Within LAK on r²SCAN geometries, an O atom (bonded to 2 In, 1 Ga and 1 Zn; 3.01 Å from the defect) at an O vacancy (charge 0; the missing O was bonded to 2 In and 1 Ga; nearest metals Ga at 1.6 Å, In at 1.8 Å, In at 2.4 Å, Ga at 3.3 Å and Zn at 3.4 Å) in amorphous InGaZnO4 (cooled at 3 K/ps) (remark: such values missed their lab check; a learned potential made the glass) is found to have a ¹⁷O QCC (C_Q) of -2.70 MHz.